First-principles data

rev-vdW-DF2 run on monoclinic Ru₂O₂BrF₃ in C2, no. 5 finished: V/N = 15.3 Å3/atom
mBJ run on triclinic C₂H₈Cl₂N₄Te₂Zn in P1̄, no. 2 (remark: doubtful) finished: conduction-band effective mass = 7.94 m0
evGW0@PBEsol run on orthorhombic BaSr₃O₈ in Fmmm, no. 69, -3% strain along [001], no Poisson relaxation finished: calculated bandgap = 5.23 eV
r2SCAN+rVV10 run on triclinic C₁₀H₈Br₂F₂Sb₂Pt in P1̄, no. 2 (remark: doubtful: it includes the strain energy of another functional's geometry) finished: formation energy = -0.04 eV/atom